| formula | case | theory | remark | segregation energy from a substitutional site in bulk Mo (negative if bound) (most stable site) [eV] |
|---|---|---|---|---|
| Ag at the Σ3 (112)[1-10] symmetric tilt grain boundary in bcc Mo | one solute atom per 0.73 nm² | r2SCAN | this method missed its lab check | -0.39 |